First-principles data

| compound | system | method | remark | kinetic energy of the reflected Kr [eV] | share of its energy that the reflected Kr keeps [%] | exit angle of the reflected Kr (from the normal) [degrees] | scattering angle of the reflected Kr (from its incident direction) [degrees] |
|---|---|---|---|---|---|---|---|
| clean m-HfO2(-111) | one impact of a neutral 25 eV Kr atom, 0 K slab, normal-incidence trajectory whose line lies 0.80 Å from O 1.2 Å under the top and 1.59 Å from Hf 1.2 Å under the top | r2SCAN molecular dynamics | not checked against measurements; one trajectory, not a mean | 3.46 | 13.8 | 24 | 156 |